- heavily Sb-doped diamond (Fd-3m, doping concentration 2.8 × 10²¹ cm⁻³, 1.56% of C lattice sites), neutral dopants on a regular lattice, r2SCAN cell of the dopant-free crystal: r2SCAN (remark: not checked against measurements) theoretical strain-only band gap change ΔE_g on doping -0.118 eV